ZnS(001) covered by YIr | r2SCAN | interface energy -0.84 J/m²
NdZn(100) [Pm-3m]/CuMnAs(001) [P4/nmm] stack | r2SCAN+rVV10 | work of separation 3.58 J/m² | shortest distance across 2.44 Å | contact potential -0.43 eV
largely disordered HfRu on amorphous ZrO2 with 7 O/nm² between them | r2SCAN with HSE06 band edges (remark: a learned potential made the glass; doubtful) | hole barrier 3.974 eV
SiO2 covered by Mo3Al | r2SCAN (remark: a learned potential made the glass) | effective work function 3.981 eV | work function of the parted electrode 4.129 eV | unrelaxed work of separation 1.067 J/m²
Ho0.8Ta0.2O1.7/GaN gate stack | dielectric-dependent PBE0 (remark: a learned potential made the glass; 4f levels left out) | theoretical insulator gap 5.861 eV
IrO2(110) [P42/mnm]/PtAl(100) [P213] stack | r2SCAN+rVV10 | work of separation 2.24 J/m² | shortest distance across 1.82 Å | contact potential 1.47 eV
Ge(111) [Fd-3m]/CaSb2O6(10-11) [P-31m] heterojunction | r2SCAN+rVV10 with HSE06 band edges | valence offset (film less substrate) 4.01 eV | conduction offset (film less substrate) -0.12 eV
ZrO2 covered by crystalline W3Au, interfacial oxygen 4.5 nm⁻² | r2SCAN (remark: a learned potential made the glass; this method failed its lab check) | effective work function 4.414 eV
Sc in place of Ni at the interface of NiSi2(110) on Si(110), 1.59×10¹⁴ per cm² | r2SCAN (remark: another sort of site lies lower; a lone dopant may differ; an idealized interface; this method failed its lab check) | energy relative to the main interface site (as an interstitial, in the interior of Si) 1.02 eV | energy relative to the main interface site (in place of Ni, in the first atomic layer of NiSi2) 0.00 eV | energy relative to the main interface site (in place of Si, in the first atomic layer of NiSi2) -1.78 eV | energy relative to the main interface site (in place of Si, in the interior of NiSi2) -1.20 eV | energy relative to the main interface site (in place of Ni, in the interior of NiSi2) 1.55 eV
BaCu4S3(010) [Cmcm]/Si(111) [Fd-3m] stack | r2SCAN+rVV10 | shortest distance across 3.29 Å
CdGeAs2(110) [I-42d]/CdSiAs2(110) [I-42d] heterojunction, coincidence cell 3 | r2SCAN+rVV10 with HSE06 band edges (remark: this method missed its lab check) | valence offset (film less substrate) 0.30 eV | conduction offset (film less substrate) -0.70 eV
InGaP2(110) covered by MoPt2Si3 | r2SCAN with HSE06 band edges (remark: this method failed its lab check) | electron barrier 0.96 eV | hole barrier 0.77 eV
Hf-terminated SrHfO3(010) (orthorhombic perovskite structure) covered by Cu(001) | r2SCAN+rVV10 with HSE06 band edges | electron barrier 2.39 eV
NdMg2(100) [Fd-3m]/AlInAs2(100) [P-4m2] [zincblende (110)] stack | r2SCAN+rVV10 (remark: this method failed a lab check: work of separation) | work of separation 2.19 J/m²
Al2O3 covered by largely disordered AlIr, interfacial oxygen 2 nm⁻² | r2SCAN with HSE06 band edges (remark: a learned potential made the glass; doubtful) | hole barrier 3.818 eV
YSi2(001) [I41/amd]/GaP(110) [F-43m] stack | r2SCAN+rVV10 | shortest distance across 2.25 Å | interface dipole -0.30 eV
In4Sn3O12(001) [P-1]/Y2SiO5(11-1) [C2/c] heterojunction | r2SCAN+rVV10 with HSE06 band edges | valence offset (film less substrate) -0.15 eV | conduction offset (film less substrate) -3.93 eV
interface of β-Al0.5In0.25Ga1.25O3 with β-(Al0.125Ga0.875)2O3 grown on β-Al0.5In0.25Ga1.25O3(−201) | a dielectric-dependent hybrid+SOC | electron barrier from the first layer into the second -0.123 eV | theoretical first layer's gap 5.127 eV | theoretical second layer's gap 5.140 eV
SrCN2(01-12) [R-3m]/MoS2(0001) [P63/mmc] heterojunction | r2SCAN+rVV10 with HSE06 band edges | valence offset (film less substrate) 0.17 eV | conduction offset (film less substrate) 3.13 eV
F-43m SiGe(110) on P4mm BaTiO3(110) | r2SCAN+rVV10 | work of separation 1.76 J/m² | shortest distance across 1.69 Å | interface dipole 1.53 eV
amorphous Sr0.6La0.4O1.2 on 4H-SiC | r2SCAN with hybrid band edges (remark: a learned potential made the glass) | hole barrier 1.847 eV
Hf-terminated SrHfO3(101) (orthorhombic perovskite structure) covered by Ag(001) | r2SCAN+rVV10 | spacing 2.29 Å
MoB2(10-14) [R-3m]/Ta2Si(101) [I4/mcm] stack | r2SCAN+rVV10 | work of separation 4.36 J/m² | shortest distance across 2.16 Å | contact potential 0.68 eV
H in an interstitial site at the interface between MoSi2(001) and the Si(110) substrate, incorporated dose: 1.59x10^14 at/cm2 | HSE06 (remark: the contact is strongly strained; an idealized interface; the same calculation in r2SCAN failed its lab check) | segregation energy (from the interior of Si) -1.81 eV | segregation energy (from the interior of MoSi2) -0.98 eV | partition energy (inside MoSi2 less inside Si) -0.83 eV
C(0001) [P63/mmc]/CuRhO2(01-12) [R-3m] stack | r2SCAN+rVV10 | shortest distance across 2.66 Å | interface dipole -0.70 eV
Ge→C substitution at the NiGe(010)/Ge(001) junction interface, incorporated dose: 1.55x10^14 at/cm2 | r2SCAN (remark: an idealized interface; this method failed its lab check) | segregation energy (from the interior of Ge) -0.82 eV | segregation energy (from the interior of NiGe) -0.99 eV | partition energy (inside NiGe less inside Ge) 0.17 eV
interface of In0.25Al0.0625Ga0.6875P with AlAsP (P fraction 0.375) grown on GaP0.9375Sb0.0625(001) | HSE06+SOC | electron barrier from the first layer into the second -0.423 eV | hole barrier from the first layer into the second 0.174 eV | theoretical first layer's gap 2.094 eV | theoretical second layer's gap 1.845 eV
Zn_Ga at the ErAs(001)/GaAs(001) interface with As termination, incorporated dose: 1.56x10^14 at/cm2 | HSE06 (remark: an idealized interface; the same calculation in r2SCAN failed its lab check on Si and Ge) | energy relative to the main interface site (in place of Ga, in the interior of GaAs) 0.10 eV | energy relative to the main interface site (in place of Ga, in the fourth atomic layer of GaAs) 0.00 eV | energy relative to the main interface site (in place of Ga, in the second atomic layer of GaAs) 0.07 eV
diamond(110) covered by VIr | r2SCAN | interface energy 3.96 J/m²
Ir3Si4(100) [Pnma]/Ta2O5(100) [C2/c] stack | r2SCAN+rVV10 (remark: this method failed a lab check: work of separation) | work of separation 1.52 J/m²
Si(110) covered by ScGa3 | r2SCAN | interface energy 0.57 J/m²
BaGeF6(11-20) [R-3m]/MgCl2(0001) [P-3m1] heterojunction | r2SCAN+rVV10 with HSE06 band edges | valence offset (film less substrate) -1.60 eV | conduction offset (film less substrate) -0.05 eV